DFT results

alpha-Al2O3 (R-3c), Rh at the Al position (RhAl), charge -3, spin 1/2, about C1 symmetry, nucleus: Al with 6 O at 1.77 to 2.04 Å, 3.02 Å from the atom with the most spin; DD-PBE0 on HSE06 geometries (remark: this charge is never the stable one); e²qQ/h of ²⁷Al: -7.22 MHz; net spin within the atom's Voronoi cell: 0.000 electrons